DFT results

| Crystal | Space group | System | Functional | r2SCAN-calculated critical temperature for superconductivity at a hole doping level of 0.05 per atom [K] | r2SCAN superconducting transition temperature from anisotropic theory with 0.05 holes per atom [K] | e-ph coupling parameter for 0.05 doped holes per atom using the r²SCAN functional | ω_log (r2SCAN, 0.05 holes/atom) [meV] |
|---|---|---|---|---|---|---|---|
| BeCN2 | Cmc21, orthorhombic | carriers: holes, per-atom: 0.05 | r2SCAN | 2.3 | 3.1 | 0.42 | 45.9 |
| MoAs2Te2 | P3m1 | carriers: holes, per-atom: 0.05 | r2SCAN | 0.0 | 0.0 | 0.12 | 9.9 |